Simulation summary

At the r²SCAN level, AgCuCdGeSe4 in I-4 shows a density of 5.66 g cm⁻³, an energy above the convex hull of competing phases of 7 meV/atom and a cohesive energy of 3.12 eV/atom. According to HSE, HgNO2 in P21/c has a calculated band gap of 3.19 eV. At the r²SCAN level, La3Zn2 in P4/mbm shows a magnetic moment per atom of 0.00 μB/atom. According to r²SCAN, Hf2AlGe3 in Amm2 has a bulk modulus of 121 GPa. According to HSE, RbNa2NbO4 in I-42m has a calculated band gap of 5.74 eV. According to r²SCAN, Hf7Au10 in Cmce has a formation energy from the elements of -0.60 eV/atom. At the r²SCAN+rVV10 level, the Cu2BeSiS4(100) surface in I-4 shows an ionization energy (IE) calculated with a semilocal XC functional of 6.31 eV and an electron affinity χ from a semilocal functional of 4.20 eV. According to revTPSS, Mn3Pd7 in C2/m has a formation energy from the elements of -0.27 eV/atom.